DFT results

* tetragonal PbSiGe2 [P-4m2], on the lattice of SnSiGe2: PBEsol mean distance to the nearest neighbour 2.473 Å, mean distance from the Pb site to its 4 nearest neighbours 2.635 Å
* tetragonal Au2O2Se [I4/mmm], on the lattice of Bi2O2Se: PBEsol mean distance to the nearest neighbour 2.414 Å, mean distance from the Au site to its 4 nearest neighbours 2.157 Å
* hexagonal Zn2In2O5 [P6_3/mmc], +3% biaxial strain in the (0001) plane, other dimensions held: PBEsol mean distance to the nearest neighbour 2.056 Å, shortest distance from O to its first shell of neighbours 1.981 Å, longest distance from O to its first shell of neighbours 2.185 Å
* TaNbS2Se2, sheet, -0.8% biaxial strain in its plane: LDA mean distance to the nearest neighbour 2.482 Å, height between the outermost atoms 3.427 Å, shortest distance from Se to its first shell of neighbours 2.568 Å, longest distance from Se to its first shell of neighbours 2.576 Å
* WO3 [P4/nmm], +1.6% biaxial strain in the (001) plane, other dimensions held: LDA mean distance to the nearest neighbour 1.847 Å, shortest distance from W to its first shell of neighbours 1.779 Å, longest distance from W to its first shell of neighbours 2.097 Å
* Hg2STe [P3m1]: PBEsol (remark: doubtful) mean distance to the nearest neighbour 2.621 Å
* orthorhombic FeMnPdNi [Pmmm], +2% uniaxial strain along [010], other dimensions held: PBE mean distance to the nearest neighbour 2.635 Å, shortest distance from Mn to its first shell of neighbours 2.635 Å, longest distance from Mn to its first shell of neighbours 2.712 Å
* tetragonal CaTiO3 [P4mm], on the lattice of SrTiO3: r2SCAN mean distance to the nearest neighbour 2.000 Å, mean distance from the Ca site to its 12 nearest neighbours 2.786 Å
* SnSe2, two-dimensional crystal, on the lattice of WSe2: LDA mean distance to the nearest neighbour 2.579 Å, height between the outermost atoms 3.572 Å, mean distance from the Sn site to its 8 nearest neighbours 2.765 Å
* Ca3PCl3 perovskite, +2.4% shear strain between [110] and [001]: PBEsol mean distance to the nearest neighbour 2.813 Å, shortest distance from Cl to its first shell of neighbours 2.813 Å, longest distance from Cl to its first shell of neighbours 2.813 Å
* monoclinic Y2ScNbO7 [Cm], +2.4% biaxial strain in the (010) plane, other dimensions held: PBE mean distance to the nearest neighbour 1.999 Å, shortest distance from O to its first shell of neighbours 1.835 Å, longest distance from O to its first shell of neighbours 2.385 Å
* WP2 [Cmc21], +1% biaxial strain in the (100) plane, other dimensions held: PBE mean distance to the nearest neighbour 2.292 Å, shortest distance from P to its first shell of neighbours 2.185 Å, longest distance from P to its first shell of neighbours 2.185 Å